We ran r2SCAN with HSE06 band edges on Cu on the Zr site (Cu_Zr) in polar orthorhombic zirconium oxide (optimal growth conditions for doping, Cu at -0.47 eV and Zr at -8.99 eV on a chemical-potential scale where the pure elements are 0) (remark: not checked against measurements) and found that its formation energy with Fermi level at valence band top (charge +4) is -0.13 eV, its formation energy with Fermi level at valence band top (charge +3) is 0.51 eV, its formation energy with Fermi level at valence band top (charge +2) is 1.53 eV, its formation energy with Fermi level at valence band top (charge +1) is 2.20 eV, its formation energy with Fermi level at valence band top (charge 0) is 3.53 eV and its formation energy with Fermi level at valence band top (charge -1) is 4.50 eV.